Calculated properties

Crystal  Space group  Case  Theory  Remark  Result
c-boron nitride  -  magnesium–magnesium defect pair (Mg_B–Mg_B), charge 0, spin 1, about C2v symmetry, nucleus: N with 4 B at 1.53 to 1.58 Å, 4.83 Å from the atom with the most spin, mean of 2 alike  PBEsol on HSE06 geometries  probably depends on the cell's size; a mean over unlike nuclei or directions  ¹⁴N isotropic hyperfine coupling constant 1.37 MHz; ¹⁴N anisotropic hyperfine constant b (A∥ = a + 2b) 1.40 MHz; ¹⁴N quadrupole coupling constant e²qQ/h 0.34 MHz; N↑ − N↓ in the atom's Voronoi cell 0.047 electrons
alpha-gallium(III) nitride  -  scandium–vacancy defect pair (Sc_Ga–V_Ga), charge -2, spin 1/2, about C1 symmetry, nucleus: N with 4 Ga at 1.95 to 1.96 Å, 2.97 Å from the atom with the most spin, the higher in isotropic coupling's size of 2 such  r²SCAN on HSE06 geometries  in a test radical the isotropic part was over 25% off the all-electron value  ¹⁴N isotropic hyperfine coupling constant 5.29 MHz; ¹⁴N anisotropic hyperfine constant b (A∥ = a + 2b) 2.19 MHz
wurtzite AlN  P63mc  Ga on Al's site next to Li on Al's site, charge +1, spin 3/2, about Cs symmetry, nucleus: N with 3 Al at 1.89 to 1.92 Å and 1 Li at 2.09 Å, with the most spin, mean of 2 alike  DD-PBE0 on HSE06 geometries  -  ¹⁴N isotropic hyperfine coupling constant 5.97 MHz; ¹⁴N anisotropic hyperfine constant b (A∥ = a + 2b) 11.2 MHz; ¹⁴N quadrupole coupling constant e²qQ/h 5.41 MHz; N↑ − N↓ in the atom's Voronoi cell 0.717 electrons
monoclinic HfO2  P21/c  N on O's site next to Nb on Hf's site, charge +1, spin 1/2, on the O site with 3 Hf at a mean 2.08 Å, about C1 symmetry, nucleus: N with 1 Nb at 2.01 Å and 2 Hf at 2.17 to 2.23 Å, part of the defect and with the most spin  DD-PBE0 on HSE06 geometries  this charge is never the stable one  ¹⁴N isotropic hyperfine coupling constant 18.1 MHz; ¹⁴N anisotropic hyperfine constant b (A∥ = a + 2b) 36.0 MHz; ¹⁴N quadrupole coupling constant e²qQ/h 6.09 MHz; N↑ − N↓ in the atom's Voronoi cell 0.827 electrons